According to EV93, wurtzite ZnSe (P63mc) (+3% uniaxial strain along [1-100], other dimensions held) has a theoretical minimum direct band gap of 1.854 eV. Experiment gives unstrained ZnSe (wurtzite, P63mc) a band gap of 2.8 eV.
At the DFT-r2SCAN level, MoHf$_2$Ta$_2$P$_5$ (P$\bar{6}$m2, hexagonal) shows a volume of 16.4 Å^3/atom.
At the DFT-PBEsol level, Cu$_2$AgPS$_4$ (Pmn2$_1$, orthorhombic) (remark: doubtful) shows a low-frequency dielectric constant of 10.8.
At the DFT-HSE06 level, SrHgSn (P63mc) (+1% uniaxial strain along [0001]) shows a lowest q = 0 optical phonon frequency ν$_{opt}$ (minus sign if imaginary) of 45.62 cm-1.